the study of a defect (r2SCAN, against HSE06's band edges) predicts that Mg on Zr's site in Zr3Pt3Sb4 [I-43d] has a ΔH_f of the defect at E_F = E_VBM + E_g/2 in its most favorable growth limit of 1.30 eV. the study of a defect (r2SCAN+rVV10, against HSE06's band edges) gives interstitial Cl in Ga1 Hg1 Sb1 Te1 [R3m, rhombohedral] a ΔH_f of the defect at E_F = E_VBM + E_g/2 in its most favorable growth limit of 1.75 eV and an energy to form the interstitial from its elemental reservoir at a mid-gap Fermi level of -0.16 eV. the study of a defect (r2SCAN+rVV10, against HSE06's band edges) gives Ag on Zn's site in Zn2Sn2Sb3As [C2] a ΔH_f of the defect at E_F = E_VBM + E_g/2 in its most favorable growth limit of 0.64 eV and a ΔH_f of the defect at E_F = E_VBM + E_g/2 on its energetically preferred site, in its most favorable growth limit of 0.64 eV. the study of a defect (r2SCAN+rVV10, against HSE06's band edges) gives interstitial Pt in I1 Pb2 Sb1 [R-3m, rhombohedral] a ΔH_f of the defect at E_F = E_VBM + E_g/2 in its most favorable growth limit of 1.62 eV and an energy to form the interstitial from its elemental reservoir at a mid-gap Fermi level of 0.47 eV. the study of a defect (r2SCAN, against HSE06's band edges) gives interstitial H in Bi3 Ga5 O12 [Ia-3d, cubic] a ΔH_f of the defect at E_F = E_VBM + E_g/2 in its most favorable growth limit of 0.85 eV. the study of a defect (r2SCAN+rVV10, against HSE06's band edges) predicts that Ge on Te's site in HgBeTe2 [I-42d] has a ΔH_f of the defect at E_F = E_VBM + E_g/2 in its most favorable growth limit of 1.52 eV. the study of a defect (r2SCAN, against HSE06's band edges, with one trapped carrier's self-interaction removed) gives a Bi dopant on a Ge site in Sr2GeO4 (strontium orthogermanate) [Pna2_1, orthorhombic] a ΔH_f of the defect at E_F = E_VBM + E_g/2 in its most favorable growth limit of 1.13 eV. the study of a defect (r2SCAN, against HSE06's band edges, with one trapped carrier's self-interaction removed) gives interstitial Mg in Sr2Hf3O8 [C2/m] a ΔH_f of the defect at E_F = E_VBM + E_g/2 in its most favorable growth limit of -1.66 eV and an energy to form the interstitial from its elemental reservoir at a mid-gap Fermi level of -1.94 eV. the study of a defect (r2SCAN+rVV10, against HSE06's band edges) predicts that a Pb dopant on an As site in As1 S6 Sb3 [Pmc2_1, orthorhombic] has a ΔH_f of the defect at E_F = E_VBM + E_g/2 in its most favorable growth limit of -0.14 eV. the study of a defect (r2SCAN, against HSE06's band edges) predicts that a Cu dopant on a Fe site in marcasite iron ditelluride [Pnnm, orthorhombic] has a ΔH_f of the defect at E_F = E_VBM + E_g/2 in its most favorable growth limit of 0.84 eV. the study of a defect (r2SCAN, against HSE06's band edges) predicts that Pt on Ga's site in GaAl3N4 [Pm] has a ΔH_f of the defect at E_F = E_VBM + E_g/2 in its most favorable growth limit of 6.84 eV. the study of a defect (r2SCAN, against HSE06's band edges) gives V on Zr's site in Zr2ON2 [C2/m] a ΔH_f of the defect at E_F = E_VBM + E_g/2 in its most favorable growth limit of 0.61 eV. the study of a defect (r2SCAN+rVV10, against HSE06's band edges) gives a Cu dopant on an In site in beta-indium monoselenide a ΔH_f of the defect at E_F = E_VBM + E_g/2 in its most favorable growth limit of 1.34 eV. the study of a defect (r2SCAN, against HSE06's band edges) gives a Be dopant on a Bi site in Bi2 O6 Te1 [Cmce, orthorhombic] a ΔH_f of the defect at E_F = E_VBM + E_g/2 in its most favorable growth limit of 2.79 eV. the study of a defect (r2SCAN, against HSE06's band edges) predicts that a Pb dopant on a Zr site in o-zirconium(IV) nitride has a ΔH_f of the defect at E_F = E_VBM + E_g/2 in its most favorable growth limit of 4.12 eV. the study of a defect (r2SCAN, against HSE06's band edges, with one trapped carrier's self-interaction removed) gives a Pb dopant on a Ti site in cubic strontium titanate a ΔH_f of the defect at E_F = E_VBM + E_g/2 in its most favorable growth limit of 1.22 eV.